monoclinic HfO2 in No. 14, yttrium at the hafnium position complexed with niobium at the hafnium position (YHf–NbHf), charge +1, spin 1/2, about C1 symmetry; DD-PBE0 on HSE06 geometries; combined contribution of all hafnium atoms to the net spin magnetisation -0.03 electrons; combined contribution of all niobium atoms to the net spin magnetisation 0.00 electrons; combined contribution of all oxygen atoms to the net spin magnetisation 1.04 electrons; combined contribution of all yttrium atoms to the net spin magnetisation 0.00 electrons